When a-GeSiSbTe (atomic ratio Ge:Si:Sb:Te = 28:35:7:30) is calculated with r2SCAN with HSE06's shift (remark: a learned potential made the glass), the refractive index (1550 nm) is 4.209.
When a-In₂₁Al₁₄.₁Ga₃.₂Zn₂O₅₉.₆ is calculated with r2SCAN (remark: a learned potential made the glass), the DC dielectric constant is 11.8.
We ran r2SCAN on a-Hf₁₈.₄Al₈.₅Ti₆.₄Sr₂.₁O₆₄.₅ (remark: a learned potential made the glass) and found that its DC dielectric constant is 16.1.
We ran HSE06 on a-Al₁₆.₁La₁₄.₂Si₈.₁O₆₁.₆ (remark: a learned potential made the glass) and found that its computed Eg (with band tails) is 5.48 eV.
When a-Ta₂₀.₁Nb₅.₁La₄.₈O₇₀.₁ is calculated with r2SCAN with HSE06's shift (remark: a learned potential made the glass), the computed Tauc band gap is 4.52 eV and the refractive index (633 nm) is 2.086.
When a-SiTeSe (atomic ratio Si:Te:Se = 24:26:50) is calculated with r2SCAN (remark: a learned potential made the glass), the DC dielectric constant is 9.04.
We ran r2SCAN with HSE06's shift on a-SiBC:H (10 at.% Si, 8 at.% B, 56 at.% C and 26 at.% H, ρ = 2.623 g/cm³) (remark: a learned potential made the glass; this method failed a lab check: refractive index) and found that its refractive index (633 nm) is 2.474.
When a-Sn₂₂.₈Mg₆.₇Zn₅.₂Hf₂.₆O₆₂.₇ is calculated with r2SCAN+rVV10 (remark: a learned potential made the glass), the density is 6.365 g/cm^3, the Young's modulus (Y) is 128 GPa, the ⟨CN_cation⟩ is 5.58, the average bond length d_avg is 2.062 Å and the energy of formation is -2.05 eV atom⁻¹.
We ran r2SCAN with HSE06's shift on a-SiS (atomic ratio Si:S = 46:54) (remark: a learned potential made the glass) and found that its refractive index (1550 nm) is 2.151.
When a-Si₂₂.₅B₁₇.₇O₃₆.₅N₂₃.₃ is calculated with r2SCAN+rVV10 (remark: a learned potential made the glass), the density is 2.237 g/cm^3, the Young's modulus (Y) is 87.3 GPa, the ⟨CN_cation⟩ is 3.51, the average bond length d_avg is 1.577 Å and the energy of formation is -1.99 eV atom⁻¹.
We ran r2SCAN on FeNiYZr metallic glass (atomic ratio Fe:Ni:Y:Zr = 71:14:8:7) (remark: a learned potential made the glass) and found that its density is 7.301 g/cm^3, its mean coordination number (MCN) is 12.4, its average bond length d_avg is 2.697 Å and its energy of formation is 0.0434 eV atom⁻¹.
We ran r2SCAN with HSE06's shift on a-Sn₁₃.₉Zn₉.₄Si₇.₅Ga₆.₈O₆₂.₄ (remark: a learned potential made the glass) and found that its refractive index (633 nm) is 1.892.
When amorphous Si60B26Al14 oxide is calculated with r2SCAN+rVV10 (remark: a learned potential made the glass), the density is 2.169 g/cm^3, the Young's modulus (Y) is 54.4 GPa, the ⟨CN_cation⟩ is 3.75, the average bond length d_avg is 1.584 Å and the energy of formation is -2.88 eV atom⁻¹.
When a-SiTe (atomic ratio Si:Te = 34:66) is calculated with r2SCAN (remark: a learned potential made the glass), the DC dielectric constant is 10.6.
We ran r2SCAN with HSE06's shift on a-AsTeSe (atomic ratio As:Te:Se = 31:31:38) (remark: a learned potential made the glass) and found that its refractive index (1550 nm) is 3.669.
We ran r2SCAN on a-Al₁₅.₄Hf₁₀.₄Ti₁₀.₁O₆₄.₁ (remark: a learned potential made the glass) and found that its DC dielectric constant is 17.6.